{"formula": "Rb4K2AsP", "sg": "C2/m", "xc": "DFT (PBEsol)", "ΔHf [eV per atom]": -0.24}
{"formula": "Ge3 Ta4 V1", "sg": "I4/mcm, tetragonal", "case": "(101)-oriented surface, t_film = 11.1 Å", "xc": "HSE06 hybrid DFT", "work function [eV]": 4.22}
{"formula": "Hf2 Nb1 O8 Ti1", "sg": "P1, triclinic", "case": "neutral oxygen vacancy (VO) (site 4 of 4), vs. pure elements, 36 atoms/cell", "xc": "MACE-MPA-0 (machine-learned potential)", "energy of formation [eV]": 5.96}
{"formula": "Mg1 S2 Te2 Zn3", "sg": "Pm, monoclinic", "xc": "rev-vdW-DF2", "remark": "doubtful: it includes the strain energy of another functional's geometry", "ΔHf [eV per atom]": -0.69}
{"formula": "Gd2Te3", "sg": "Pnma", "case": "(100) surface, 11.9 Å film", "xc": "DFT (PBEsol)", "conduction band minimum below the vacuum level [eV]": 5.31}
{"formula": "BiSBr", "sg": "P21/m", "case": "sheet, 3 layers", "xc": "HISS", "conduction band minimum below the vacuum level [eV]": 4.84}
{"formula": "Au2 Sr1 Y1 Zn2", "sg": "P-3m1, trigonal", "xc": "r2SCAN meta-GGA", "density of states N(E) averaged over approximately EF ± 0.2 eV [states/eV per atom]": 0.615}
{"formula": "Ir1 Pd5", "sg": "P-6m2, hexagonal", "case": "(11-20)-oriented surface, t_film = 5.5 Å", "xc": "DFT-LDA", "work function [eV]": 5.33}
{"formula": "Mg3 Y1 Zn3", "sg": "P63/m, hexagonal", "case": "(0001)-oriented surface, t_film = 6.8 Å", "xc": "PET-OMat-S (machine-learned potential)", "specific surface energy [J/m²]": 0.83}
{"formula": "As2 N1 O2 P1 Th4", "sg": "Pm, monoclinic", "xc": "r2SCAN meta-GGA", "remark": "doubtful: this method may have relaxed the cell to another structure than the given one", "theoretical band gap [eV]": 1.39}
{"formula": "Al1 Rh5", "sg": "Cmmm, orthorhombic", "case": "lead at the aluminum position (PbAl), 1 of 6 replaced", "xc": "vdW-DF3-opt1", "density of states N(E) averaged over approximately EF ± 0.4 eV [states/eV per atom]": 1.163}
{"formula": "Nb4 Ta1", "sg": "I4/m, tetragonal", "case": "(001)-oriented surface, t_film = 4.9 Å", "xc": "PET-MAD-S 1.6 (machine-learned potential)", "specific surface energy [J/m²]": 2.56}